First-principles data

Task: estimate the TASK result for interstitial H near the β-Ga2O3(-201)/a-Al2O3 interface (0.2 Å into the β-Ga2O3 from interface 1, bonded to 1 O at charge +1, bonded to 3 Al at charge -1) (remark: one site in one model; one charge is only metastable; includes a wider rearrangement of the stack; not converged with the cell's size; the same calculation in HSE06 missed its lab check).
Answer: thermodynamic transition level ε(+1/0) relative to the β-Ga2O3 VBM 5.60 eV

Task: estimate the r2SCAN+rVV10 result for the reaction N-W(NtBu)2(NMe2)* + NH3 + NH3 → N-W(NtBu)2(NH2)* + HNMe2 + NH3 (co-reactant's ligand exchange; following N-H* + W(NtBu)2(NMe2)2 → N-W(NtBu)2(NMe2)* + HNMe2; the grafted W is bonded to one NH of the surface) on β-Si3N4(0001) functionalized with 6.0 NH2 and 6.0 NH per square nanometer (1.50 nm² supercell).
Answer: E_HOMO − E_vac of the slab before the reaction step -4.32 eV, E_LUMO of the slab vs. vacuum (before the step) -0.79 eV and change in outward dipole moment per cell from the initial surface to the transition state 0.11 e Å

Q: What does r2SCAN on HSE06 geometries give for the Zr-S pair (ZrSi–SO) in alpha-quartz SiO2 (charge -1, spin 1/2, about C1 symmetry, nucleus: Zr with 3 O at 1.97 to 2.00 Å and 1 S at 2.47 Å, part of the defect and with the most spin) (remark: hardly checked against measurements for such a metal; the orbital term is left out, and may be large; the isotropic part lacks core polarization; in a test radical the isotropic part was over 25% off the all-electron value)?
A: The ⁹¹Zr dipolar hyperfine term T (A∥ = a_iso + 2T) is -9.14 MHz.

Task: estimate the HSE06 on r2SCAN geometries result for an H atom (neighbours In at 2.06 Å (which has 5 O), In at 2.12 Å (4 O), In at 2.19 Å (4 O); nearest O at 2.71 and 2.75 Å) at an O vacancy holding one H (charge +1; as H on metal; the missing O was bonded to 3 In; nearest metals In at 2.1 Å, In at 2.2 Å, In at 2.2 Å, In at 3.0 Å and In at 3.5 Å) in amorphous phase of In-Ga-Zn-O with 4:1:1 cation stoichiometry (remark: such values missed their lab check, which had only other elements; a learned potential made the glass; the sign means little, as η is near 1).
Answer: ²H C_Q -0.028 MHz and EFG asymmetry parameter η 0.94

Q: What does HSE06 on r2SCAN geometries give for an In atom (bonded to 5 O; 3.78 Å from the defect) at an O vacancy with one H 3.1 Å away (charge -1; as H on metal; the missing O was bonded to 1 Ga and 2 Zn; the metals nearest to the vacant site are Zn at 1.6 Å, Ga at 1.6 Å, Zn at 2.2 Å, Zn at 2.6 Å and In at 3.3 Å) in amorphous phase of In-Ga-Zn-O with 2:1:1 cation stoichiometry (remark: such values missed their lab check, which had only other elements; a learned potential made the glass; the structure isn't a minimum in HSE06; it may ionize in a larger cell; metals trap two of the electrons, and in HSE06 such forms are almost never as stable as charge +1)?
A: The C_Q (e²qQ/h) of ¹¹⁵In is 249 MHz.

Q: What does r2SCAN+rVV10 give for the band of the antisymmetric Mo-O stretch of O bonded to La and Mo (2 modes per cell) at the reacting site after the step MoO2Cl2 → MoO2Cl* + Cl* on bare h-La2O3(0001) (cell area 1.2 nm²) (remark: the product may have lower forms)?
A: The average length of the stretching bonds is 1.763 Å and the longitudinal interatomic force constant (Cartesian IFC) of the bond is 33.6 eV/Å².

Task: estimate the HSE result for the Al-Al pair (AlY–AlY) in cubic Y2O3 (space group Ia-3) (charge +1, spin 1/2, on the Y site with 6 O at a mean 2.28 Å and the Y site with 6 O at a mean 2.28 Å, about C1 symmetry, nucleus: Y with 6 O at 2.21 to 2.50 Å, 2.5 Å from the atom with the most spin, mean of 2 alike) (remark: a lower, rearranged state exists).
Answer: local spin population from Voronoi analysis -0.005 electrons, atomic s spin population ρ_s (PAW sphere) -0.001 electrons, p-projected spin magnetization within the atom's PAW sphere -0.004 electrons and N_d↑ − N_d↓ in the atom's PAW sphere -0.004 electrons

Task: estimate the r²SCAN result for vacancy-mediated migration of Y in HfB2 (space group P6/mmm) (on the Hf sublattice, in a pair with one Hf vacancy) (remark: not checked against measurements; activation energies built on it missed their lab check).
Answer: in-plane migration barrier, (001) plane 6.53 eV, upper bound on the barrier to 3D long-range migration, E_m 9.62 eV and E_saddle,max (solute hops) − E_min (solute–vacancy pair) 5.23 eV

Task: estimate the RPBE on r2SCAN geometries result for Si-site Bi (BiSi) in Ti5Si3 (space group P63/mcm) (remark: not checked against measurements).
Answer: heat of solution of bismuth (references: bulk Bi and bulk Si) 2.36 eV

Q: What does r²SCAN give for Be (space group P63/mmc) (under (0001)[2-1-10] shear, all other stress components relaxed)?
A: The strain normal to the shear plane at 1.4% shear strain is 0.0 %, the strain normal to the shear plane at 3.5% shear strain is 0.1 %, the strain normal to the shear plane at 7% shear strain is 0.4 %, the strain normal to the shear plane at 10.5% shear strain is 0.9 %, the strain normal to the shear plane at 14% shear strain is 1.5 % and the strain normal to the shear plane at 15.8% shear strain is 1.8 %.

Task: estimate the r2SCAN + a Boltzmann size-effect model result for CoYSi2 (space group Cmcm) (monocrystalline with (011) top facet, current flow in the plane of that facet and normal to [100], zero surface specularity) (remark: not checked against measurements; its bulk resistivity comes from a calculation that missed its lab check).
Answer: resistivity of a 5 nm wide square wire at 295 K 153 micro-ohm cm, resistivity of a 10 nm wide square wire at 295 K 110 micro-ohm cm and resistivity of a 20 nm wide square wire at 295 K 89.1 micro-ohm cm

Task: estimate the r2SCAN with HSE06 band edges result for Zn-site Ti (TiZn) in zinc-blende ZnS (space group F-43m) (each chemical potential set to the energy per atom of the pure element) (remark: not checked against measurements).
Answer: formation energy ΔE_f with the Fermi level at the center of the bandgap -0.26 eV and defect charge state q (E_F at midgap) 1 e

Q: What does r2SCAN+rVV10 give for the band of the Rh-C stretch of CH3 bonded to Al and Rh (one mode per cell) at the reacting site before the step Cl* + AlMe2* → AlMe2Cl (earlier: AlMe2Cl monomer dissociates at its bond to Cl) on pristine Rh(111) slab (cell area 1.0 nm²) (remark: not checked against measurements)?
A: The integrated IR absorption intensity per cell, polarised along the surface normal is 1.2 km/mol.

Q: What does r2SCAN-D4/SMD//B3LYP-D4 give for the aqueous oxidation of the Si-H bond of Si(SiH3)3-H (a cluster model of silicon) by H2O2 (4 further explicit waters, etchant at 1 mol/L, multistep oxidation) (remark: this method missed its lab check)?
A: The complexation free energy at 25 °C (reactant complex minus separated reactants) is 29.7 kJ mol⁻¹, the ΔG at 25 °C from the separated reactants to the first transition state (Si–O bond formation with hydrogen transfer) is 96.6 kJ mol⁻¹, the ΔG(INT) vs. separated reactants (adduct, 25 °C) is 92.6 kJ mol⁻¹, the ΔG(TS2) vs. separated reactants (H–O forming, Si–H and O–O breaking, 25 °C) is 102.9 kJ mol⁻¹ and the G_rel of the product complex (25 °C, reference: infinitely separated reactants) is -375.8 kJ mol⁻¹.

Task: estimate the HSE result for the Fe-Ca pair (FeGa–CaGa) in monoclinic Ga2O3 (charge -1, spin 5/2, on the Ga site with 6 O at a mean 2.00 Å and the Ga site with 6 O at a mean 2.00 Å, about C1 symmetry, nucleus: Ca with 6 O at 2.16 to 2.31 Å, part of the defect, 3.08 Å from the atom with the most spin).
Answer: C_Q(⁴³Ca) -2.83 MHz, EFG asymmetry parameter η 0.08, local spin population from Voronoi analysis 0.000 electrons, atomic s spin population ρ_s (PAW sphere) 0.001 electrons and N_d↑ − N_d↓ in the atom's PAW sphere -0.001 electrons

Q: What does r2SCAN+rVV10//rev-vdW-DF2 give for COOH* → CO2* + H* on the Si/Ti-terminated C54-TiSi2(131) surface (lattice parameters a < b < c) (remark: not checked against measurements)?
A: The reaction energy with each species adsorbed separately is -0.54 eV.

Task: estimate the r2SCAN-D4//ωB97X-D3(BJ) result for Hf(CH3O)4 + CH3SH → Hf(CH3O)3(CH3S) + CH3OH (gas-phase protonolysis) (remark: the same calculation in ωB97M-V missed its lab check on activation energies; the saddle lies below the separated products).
Answer: ΔH‡(298 K) relative to separated reactants on the singlet surface 0.5 kJ mol⁻¹

Task: estimate the r2SCAN with semicore states result for a Ga atom (bonded to 5 O at 1.87 to 2.16 Å) in amorphous Ga-Zn oxide (Ga:Zn = 2:1) (defect-free, quenched sample 8) (remark: such values missed their lab check; a learned potential made the glass).
Answer: ⁷¹Ga NMR quadrupolar coupling parameter C_Q -3.2 MHz

Q: What does DD-r2SCAN give for the H-vacancy pair (H_{i}–V_{Si}) in zinc-blende SiGe (ordered compound, not a random alloy, M_tot(q = -1) = 2 μB, M_tot(q = -2) = 1 μB) (remark: the spin is unsure)?
A: The generalised configuration coordinate offset ΔQ between the -1 and -2 charge states is 2.52 amu^½ Å and the maximum ionic displacement between the -1 and -2 charge states is 0.13 Å.

Task: estimate the PBEsol ΔSCF on r2SCAN geometries result for the vacancy-F pair (VSi–FO) in ZrSiO4 (space group I41/amd) (charge -3, atom: O with 2 Zr at 1.93 to 1.99 Å, 1.8 Å from the defect) (remark: such values missed their lab check).
Answer: O 1s core-level shift relative to the perfect crystal -2.70 eV

Task: estimate the HSE06 on r2SCAN geometries result for a Ga atom (bonded to 5 O; 3.68 Å from the defect) at an O vacancy holding one H (charge +1; as H on metal; the missing O was bonded to 2 In and 2 Zn; nearest metals Zn at 2.0 Å, In at 2.1 Å, In at 2.1 Å, Ga at 3.7 Å and Ga at 3.7 Å) in amorphous phase of In-Ga-Zn-O with 5:1:6 cation stoichiometry (remark: such values missed their lab check; a learned potential made the glass; includes a lasting rearrangement of the glass).
Answer: ⁷¹Ga NMR quadrupolar coupling parameter C_Q 10.7 MHz

Task: estimate the harmonic transition-state theory on RPBE//rev-vdW-DF2 result for the reaction Ni(CO)4* → Ni(CO)3* + CO* on Ni-terminated δ-Ni2Si(100) (axes b < a < c) precovered with 5.7 CH3 per nm² (surface cell area 1.05 nm²) (remark: the layer rearranges into a higher form than its reference, and a lower one may exist; it may split as it lands; the saddle is mainly another motion than the bond's breaking; may be too fast, as any rise to the separated fragments isn't counted; the reactant is unbound in this method, so this means little).
Answer: base-10 logarithm of the forward reaction rate constant in s⁻¹ at 200 °C 7.4, base-10 logarithm of the forward reaction rate constant in s⁻¹ at 300 °C 8.2 and base-10 logarithm of the forward reaction rate constant in s⁻¹ at 400 °C 8.8

Task: estimate the DD-r2SCAN result for N-site S (SN) in AlN (net spin moment: 0 μB for charge +1, 1 μB for charge 0) (remark: from an extrapolated curve; such values missed their lab check).
Answer: E(q = 0, R_eq of q = +1) − E(q = 0, R_eq of q = 0) 1.28 eV and Huang–Rhys factor in charge state 0, starting from the geometry of charge state +1 21

Task: estimate the ωB97M-V//ωB97X-D3(BJ) result for the gas-phase dissociation IrCp(CO)(thf)⁻ (in loosely held pieces) → IrCp(thf)⁻ (as loosely held pieces) + CO (thf: tetrahydrofuran) (remark: not checked against measurements; a ground state's spin is unsure).
Answer: ΔE of dissociation at 0 K 3.27 eV

Q: What does GGA-PBEsol give for S diffusion along the Σ5(310)[001] symmetric tilt GB in bcc Mo (remark: the same calculation in r2SCAN missed its lab check)?
A: The activation energy Q for diffusion parallel to [001], incl. any defect formation is 1.23 eV, the activation energy Q for diffusion parallel to [1-30], incl. any defect formation is 1.23 eV, the change in diffusion activation energy from bulk to boundary (direction of lowest activation energy) is -1.88 eV and the minimum Q_gb plus segregation energy, relative to lattice diffusion is -3.93 eV.

Q: What does r²SCAN give for the S-Lu pair (SO–LuHf) in monoclinic HfO2 (minimum-energy configuration at every charge state) (remark: not checked against measurements)?
A: The lowest principal value of the defect elastic dipole, q = +1, Fermi energy at the valence-band maximum (expansion positive) is 12.8 eV, the intermediate principal value of the elastic dipole tensor (positive = expansive) for charge state +1, Fermi level at the VBM is 17.8 eV and the elastic dipole tensor, max. principal value (q = +1, E_F at VBM, > 0 for expansion) is 25.0 eV.

Task: estimate the LAK on r2SCAN geometries result for a Zn atom (bonded to 4 O at 1.89 to 2.07 Å) in indium zinc oxide (amorphous, 1 In per 3 Zn) (pristine structure from quench run 7) (remark: such values missed their lab check; a learned potential made the glass).
Answer: ⁶⁷Zn NMR quadrupolar coupling parameter C_Q -21.7 MHz

Q: What does r²SCAN give for a Pd interstitial defect (Pd_{i}) in monoclinic ZrO2 (space group P21/c) (at the energy minimum of the migration path) (remark: not checked against measurements)?
A: The lowest principal value of the defect elastic dipole, q = +2, Fermi energy at the valence-band maximum (expansion positive) is 6.0 eV, the intermediate principal value of the elastic dipole tensor (positive = expansive) for charge state +2, Fermi level at the VBM is 15.1 eV and the elastic dipole tensor, max. principal value (q = +2, E_F at VBM, > 0 for expansion) is 15.6 eV.

Q: What does HSE06 on r2SCAN+rVV10 geometries give for wurtzite ZnO with Li on 8.33% of the cation sites and B on 8.33% of the cation sites (stress-free, one quasi-random Zn40Li4B4O48 cell, uniform polarization reversal through the layered hexagonal structure)?
A: The theoretical E_gap (at the transition state) is 2.52 eV.

Q: What does r2SCAN+rVV10 give for a complex of added H and an O dangling bond (two Hf nearest neighbors) in the vicinity of the a-HfO2/single-layer MoS2 interface (in the amorphous HfO2, 1.2 Å away from interface 1) (remark: one site in one model; a lower structure may be missing; not checked against measurements)?
A: The dissociation energy for release of a free H atom, defect charge q = 0 in both initial and final states is 4.99 eV, the H binding energy vs. the free atom, positive when bound, E_F at the 1L-MoS2 VBM is 4.99 eV, the E_b relative to an isolated H atom (positive if bound), E_F at midgap of monolayer MoS2 is 4.27 eV and the energy released on binding a free H atom, Fermi level at the conduction band minimum of monolayer MoS2 is 3.40 eV.

Q: What does r2SCAN (VASP) give for Mn_In at the (111) intrinsic stacking fault in InAs (space group F-43m) (in the q = -1 charge state)?
A: The Bader charge on Mn at the site closest to the fault plane is 1.0 e, the d_min(Mn–As) at the site closest to the fault plane is 2.547 Å, the distance of the Mn atom from its nominal position when occupying the site nearest the fault plane is 0.01 Å, the Q_Bader(Mn), far from the fault is 0.9 e, the shortest Mn–As bond length far from the fault is 2.539 Å and the Mn off-site displacement (far from the fault plane) is 0.02 Å.

Q: What does HISS give for an O monovacancy near the interface of SnO(001) capped with amorphous Al2O3 (2.7 Å into the amorphous Al2O3 from interface 1, total charge +1, reaction: H in the O vacancy → the vacancy + H on a nearby anion) (remark: one path at one site in one model; an end point may not be fully relaxed; not checked against measurements)?
A: The forward reaction barrier is 2.45 eV.